Zn2SnO4 (P4122), with 6.25% of Zn replaced by In (1.5 × 10^21 cm^-3) (ordered neutral dopants, site CN = 6 (O neighbors), undoped-host lattice (r2SCAN), site sym. 2, w/o SOC) was studied in LAK on r2SCAN geometries (remark: the same calculation in HSE06 missed its lab check; another form is close in energy, and other methods may prefer it), where its computed change in the band gap on doping (between the host-like band edges) equals -0.049 eV.

Within r2SCAN, an In atom (bonded to 5 O; to 4 O without the defect; 3.99 Å from the defect) at interstitial H (charge -1; as H on metal; nearest metals Ga at 1.7 Å, In at 1.8 Å, Ga at 2.3 Å, In at 2.8 Å and Ga at 3.6 Å) in a-In-Ga-O (cation ratio In:Ga = 1:5) (remark: not checked against measurements; a learned potential made the glass; usually not the lowest form at this charge; without the cell's charged background, about 0.2 eV higher per unit of positive charge; with the core hole its sign may differ) is found to have an initial-state In 1s binding-energy shift (relative to its element's mean in the defect-free film) of 0.07 eV and an initial-state In 1s binding-energy shift (relative to the same atom without the defect) of -0.24 eV.

Potassium incorporated on the gallium sublattice in β-Ga2O3 (charge +2, spin 2, on the Ga site with 4 O at a mean 1.84 Å, about C1 symmetry, nucleus: O with 3 Ga at 2.00 to 2.04 Å and 1 K at 2.26 Å, 3.79 Å from the atom with the most spin) was studied in HSE06 (remark: a lower, rearranged state exists; the ground state is unsure), where its principal ¹⁷O hyperfine value (smallest in size) equals 19.8 MHz, its principal ¹⁷O hyperfine value (middle in size) equals 19.8 MHz, its principal ¹⁷O hyperfine value (largest in size) equals -72.3 MHz and its core-polarization part of the isotropic ¹⁷O hyperfine coupling equals 26.2 MHz.

An In atom (bonded to 6 O; 3.47 Å from the defect) at interstitial H (charge -1; as H on metal; nearest metals Zn at 1.8 Å, In at 1.9 Å, Zn at 2.3 Å, Zn at 2.9 Å and In at 3.5 Å) in a-In-Zn-O (cation ratio In:Zn = 2:1) was studied in r2SCAN (remark: such values missed their lab check, which had only other elements; a learned potential made the glass; usually not the lowest form at this charge; the sign means little, as η is near 1), where its quadrupole coupling C_Q of ¹¹⁵In equals -182 MHz and its field-gradient asymmetry η equals 0.98.

Within LAK on r2SCAN geometries, an O atom (bonded to 1 In, 1 Ga and 2 Zn; 2.62 Å from the defect) at an O vacancy holding two H (charge 0; as two H on metals; the missing O was bonded to 2 In, 1 Ga and 1 Zn; nearest metals In at 2.0 Å, Ga at 2.3 Å, Zn at 2.6 Å, In at 2.6 Å and Zn at 3.5 Å) in low-density amorphous InGaZnO4 (4.75 g/cm³) (remark: such values missed their lab check; a learned potential made the glass; includes a lasting rearrangement of the glass) is found to have a quadrupole coupling C_Q of ¹⁷O of -2.39 MHz.

the gas-phase dissociative electron attachment e⁻ + Cu(OH)(iPr-amd) → Cu(OH) + iPr-amd⁻ (iPr-amd: N,N'-diisopropylacetamidinato) was studied in ωB97M-V//ωB97X-D3(BJ) (remark: not checked against measurements), where its thermochemical threshold energy at 0 K equals 0.87 eV.

Bismuth incorporated on the tantalum sublattice in anosovite-type Ta3N5 (4c site, 6 nitrogen neighbours, average distance 2.08 Å, chemical potentials fixed at the pure-element values) was studied in rev-vdW-DF2 with HSE06 band edges (remark: not checked against measurements), where its formation energy with Fermi level in mid gap equals 7.24 eV and its most stable charge with Fermi level in mid gap equals 0.00 e.

the reaction SiH3N(CH3)2* → N(CH3)2* + SiH3* on Si-terminated IrSi(011) (axes b < a < c) precovered with 5.1 F per nm² (1.57 nm² surface supercell) was studied in harmonic transition-state theory on rev-vdW-DF2 (remark: this method missed its lab check on clean surfaces' barriers; the surface itself rearranges; any barrier to entering the layer is left out; only an estimate, as no saddle converged; may be too fast, as any rise to the separated fragments isn't counted), where its log10 of the reaction probability per collision from the gas (300 °C, if the layer doesn't block it) equals -3.6.

interstitial B at the coincidence interface of Al-terminated θ-CuAl2(001) with Ti(0001) (one solute atom per 1.08 nm², matched at 3:15 surface cells, rotated by 15°, Ti strained by 0.1% and -3.6%) was studied in PBEsol (remark: the same calculation in r2SCAN missed its lab check; an idealized interface, with no sites tried inside the Ti; the partner has distorted; may depend strongly on the coverage; the interface was relaxed in a higher electronic state; a lower, rearranged form isn't counted; the conductor would break within itself first; the fracture surfaces are metastable), where its Rice-Wang change in the work of separation per solute atom (negative if embrittling) (solute on the Ti fracture surface) equals 0.64 eV.

Within RPBE, a Pt monomer on Rh(111) (remark: the same calculation in r2SCAN+rVV10 missed its lab check on barriers) is found to have a hopping diffusion barrier in the easiest direction of 0.173 eV.

Within RPBE//r2SCAN+rVV10, the reaction O-H* + O-SiH(NMe2)2* → (O)2SiH(NMe2)* + HNMe2 (later ligand exchange; following O-H* + SiH(NMe2)3 → O-SiH(NMe2)2* + HNMe2; the grafted Si is bonded to one O of the surface) on Si(100)-2×1 saturated with coadsorbed OH and H (one pair per dimer, all OH on one side of the row) (1.18 nm² surface cell) (remark: not checked against measurements; may be largely strain) is found to have a reaction energy (to the separated products) of -0.34 eV, a reaction energy (to the adsorbed products, before desorption) of -0.04 eV and a desorption energy of the gaseous product of -0.30 eV.

Within r2SCAN+rVV10, parallel CdI2-type ZnBr2-on-HfSe2 bilayer in AbC BcA registry (stacking written from the bottom layer up, anion sites capitalized, lattice mismatch fully accommodated by strain) (remark: not checked against measurements) is found to have a computed band gap of 0.9 eV.

Ba-substituted polar orthorhombic Hf0.5Zr0.5O2 with Ba on 3.12% of cation sites and 1.56% of the O sites vacant to compensate it ((001) film, -3% biaxial strain, one Zr16Hf15BaO63 SQS, lowest-barrier unconstrained switching path found, 32 f.u.) was studied in HSE06 on r2SCAN+rVV10 geometries, where its computed band gap (at the transition state) equals 5.4 eV.

Au replacing Re at the I2 fault, (0001) plane, in hexagonal Re (P6_3/mmc, No. 194) was studied in r2SCAN (remark: not checked against measurements), where its segregation energy (on the site nearest the fault plane, negative if bound) equals 0.240 eV and its segregation energy (on the lowest site near the fault, negative if bound) equals 0.030 eV.

A pair made of hafnium incorporated on the silicon sublattice and hafnium incorporated on the silicon sublattice in alpha-quartz SiO2 (charge -1, spin 1/2, about C1 symmetry, nucleus: O with 1 Si at 1.59 Å and 1 Hf at 1.96 Å, 4.62 Å from the atom with the most spin) was studied in HSE06, where its isotropic ¹⁷O hyperfine coupling a equals -22.7 MHz, its axial ¹⁷O hyperfine coupling b (A∥ = a + 2b) equals -3.21 MHz, its quadrupole coupling eQVzz/h of ¹⁷O equals -2.85 MHz, its field-gradient asymmetry η equals 0.18, its net spin on the atom (in its Voronoi cell) equals 0.021 electrons and its net s spin on the atom (in its PAW sphere) equals 0.002 electrons.

N on O's site with added H near the interface of amorphous Al2O3 on amorphous InGa3Zn2O8 (2.5 Å into the amorphous InGa3Zn2O8 from interface 1) was studied in HISS (remark: one site in one model; includes a wider rearrangement of the stack; an unsure charge correction; the passivant doesn't stay bonded at the defect; not checked against measurements), where its passivation reaction energy (negative if exothermic) exchanging atoms with H2 molecules (Fermi level at mid-gap of amorphous InGa3Zn2O8) equals -2.36 eV.

An O atom (neighbours Ga at 1.89 Å (which has 5 O), Ga at 1.89 Å (4 O), In at 2.10 Å (5 O)) in a-In-Ga-O (cation ratio In:Ga = 1:1) (pristine, quenched model 6, 1 eV broadening, energies calibrated against the measured ZnO peak) was studied in r2SCAN with half a core hole (remark: such values missed their lab check; a learned potential made the glass), where its onset of the O K-edge absorption (where the cross-section reaches 0.25 Mb) equals 531.93 eV, its centroid of the O K-edge absorption (over 528 to 548 eV) equals 538.93 eV, its peak energy of the O K-edge absorption (1st of 2 peaks) equals 534.7 eV and its peak energy of the O K-edge absorption (2nd of 2 peaks) equals 538.4 eV.

Within r2SCAN+rVV10//rev-vdW-DF2, solid Ni(C14H14) (C14H14 has SMILES C(=CCc1cc[cH-]c1)Cc1cc[cH-]c1) (molecular crystal in the P21/c structure, primitive cell of 8 formula units) (remark: the same calculation in rev-vdW-DF2 missed its lab check on differences between like compounds) is found to have a static sublimation energy (no vibrations) of 107.0 kJ/mol and a sublimation enthalpy at 298 K (estimated as the static energy minus 2RT) of 102.0 kJ/mol.

Within ωB97X-V, the post-reaction complex of the ligand exchange RuHF4 + SiH4 → RuH2F3 + SiH3F in the gas phase (total spin 3/2) is found to have a total Hirshfeld charge on the first reactant's atoms of -0.23 e and a net spin population on the first reactant's atoms of 2.76.

Within HSE06 on r2SCAN+rVV10 geometries, cubic (B1) Al0.75Sc0.25N with 2.08% cation-site Be and 2.08% anion-site O substitution (zero pressure, one Al35Sc12BeN47O SQS) (remark: not checked against measurements) is found to have a highest filled level relative to the wurtzite phase's (aligned at the anions) of 1.06 eV and a lowest empty level relative to the wurtzite phase's (aligned at the anions) of -0.66 eV.

The reaction Si-Si + HCl → Si-Cl + H-Si of one molecule with one Si-Si bond in amorphous Si44O66 (SiOₓ, x = 1.5) (one typical bond, r = 2.33 Å, attacked Si with CN_O = 3 and CN_Si = 1, leaving Si with CN_O = 1 and CN_Si = 3, leaving-atom angles to the bond 104°/108°/114°) was studied in rev-vdW-DF2 on r2SCAN+rVV10 geometries (remark: not checked against measurements; the glass is a bond-switching model), where its energy of the molecule beside the bond before it reacts (relative to the free gas and the empty glass) equals -0.16 eV.

the formation of 2 NH2* from N2H4* on Mo(110) at a precoverage of 1.7 C6H6 nm⁻² (1.75 nm² surface supercell) was studied in optB88-vdW//rev-vdW-DF2 (remark: the same calculation in rev-vdW-DF2 missed its lab check on clean surfaces' barriers; the clean surface's cell may differ in width), where its energy of the transition state less that on the clean surface, both relative to the gas equals 0.27 eV.

Within DD-RSH-CAM, cadmium incorporated on the aluminum sublattice in luzonite Ga3AlAs4 (alloy with an ordered atomic arrangement) is found to have a distance from the Cd atom to its nearest neighbour, As (charge 0) of 2.57 Å and a displacement of the Cd atom from the lattice site (charge 0) of 0.03 Å.

Hf on Al's site in wurtzite AlN (P63mc) (charge 0, spin 1/2, about Cs symmetry, nucleus: Al with 4 N at 1.90 to 1.92 Å, 2.98 Å from the atom with the most spin, mean of 2 alike) was studied in HSE06 (remark: the isotropic part lacks core polarization), where its principal ²⁷Al hyperfine value (smallest in size) equals -0.57 MHz, its principal ²⁷Al hyperfine value (middle in size) equals -0.59 MHz and its principal ²⁷Al hyperfine value (largest in size) equals 23.0 MHz.